Simulation summary

compound	system	method	remark	result
TiN(111) surface with 1 ML of F at the lattice positions of the next N layer	tetrakis(dimethylamido)hafnium adsorbed, slab cell with a surface area of 0.93 nm²	r2SCAN+rVV10	-	Δμz of the cell on adsorption, with z along the outward normal and positive meaning positive end outward 0.05 e Å; change in work function upon adsorption -0.10 eV; ZPE correction to E_ads 0.04 eV; entropy of adsorption in the harmonic approximation at 250 °C and 1 bar -229 J/(mol K)
bare noncrystalline HfO2	Mo(CO)6 adsorbed, slab cell with a surface area of 1.19 nm²	r2SCAN+rVV10	one patch of a glass that a learned potential made	Δμz of the cell on adsorption, with z along the outward normal and positive meaning positive end outward 0.61 e Å; ZPE correction to E_ads 0.03 eV; entropy of adsorption in the harmonic approximation at 250 °C and 1 bar -185 J/(mol K)